First-principles data

Crystal & Symmetry & Method & Result \\
\hline
V2(BO3)(CO3) & R32 & r²SCAN & computed bandgap 0.00 eV \\
PbSn2BrF5 & Cm & r2SCAN+rVV10 & net magnetization 0.00 Bohr magnetons per atom \\
RaCd2As2 & Pnma & HSEsol & computed bandgap 0.47 eV \\
Hf4CuSi4 & C2/m & PBE & volumetric mass density 9.90 g/cm^3; formation energy with respect to competing phases -8 meV atom⁻¹; cohesive energy 6.02 eV per atom; total density of states (TDOS) at E_F 0.36 per eV per atom \\
AuGaP2S6 & R3 & r²SCAN & volume 21.9 Å³ per atom \\
MgIr & Pm-3m & PBE & G-modulus 58 GPa; Young's modulus of elasticity 153 GPa \\
Cs2NaAgBr6 & I4/mmm & HSEsol & computed min. direct gap 1.03 eV; volumetric mass density 4.31 g/cm^3; formation energy with respect to competing phases 94 meV atom⁻¹ \\
NiGa4SiS4 & I-4 & r²SCAN & ΔH_f -0.50 eV per atom \\